gaseous Ir(Me-amd)(C2H4)2⁺, doublet, cation of: (N,N'-dimethylacetamidinato)bis(ethylene)iridium | ωB97X-D3(BJ) | shortest Ir-N distance (center to ligand) 2.024 Å | longest Ir-N distance (center to ligand) 2.031 Å | shortest Ir-C distance (center to ligand) 2.160 Å | longest Ir-C distance (center to ligand) 2.165 Å | C2H4-Ir-C2H4 angle 95 degrees | smallest C2H4-Ir-N angle 101 degrees
gaseous Ir(Me-amd)(C2H4)⁺, doublet, cation of: (N,N'-dimethylacetamidinato)(ethylene)iridium | ωB97X-D3(BJ) | shortest Ir-N distance (center to ligand) 1.874 Å | longest Ir-N distance (center to ligand) 2.089 Å | Ir-C distance (center to ligand) 2.124 Å | smallest C2H4-Ir-N angle 109 degrees | largest C2H4-Ir-N angle 174 degrees | N-Ir-N angle 65 degrees